We ran HSE06 on Cs2TeCl2Br4 (I4/mmm) and found that its formation energy is -1.26 eV/atom. When PtCuNi (P3m1) is calculated with AM05 (remark: doubtful: it includes the strain energy of another functional's geometry), the formation energy is 0.06 eV/atom. When Ta<sub>3</sub>MnO<sub>8</sub> (Cm) is calculated with HSE06 (remark: not the ground state; doubtful: it includes the strain energy of another functional's geometry), the formation energy is -2.69 eV/atom. We ran LDA on PbCd<sub>4</sub>S<sub>3</sub>Se<sub>2</sub> (C2/m) (remark: doubtful: it includes the strain energy of another functional's geometry) and found that its formation energy is -0.60 eV/atom. We ran r2SCAN+D3(BJ) on C7H5FO2 (P21) and found that its formation energy is -0.39 eV/atom. When Au<sub>2</sub>GaAl<sub>2</sub> (Cmc2<sub>1</sub>) is calculated with PBEsol, the formation energy is -0.26 eV/atom. When MoNb<sub>9</sub> (P4/mmm) is calculated with SevenNet-l3i5 (machine-learned potential), the formation energy is -0.02 eV/atom. We ran r²SCAN on Ti5TeS3 (Cm) and found that its formation energy is -1.24 eV/atom.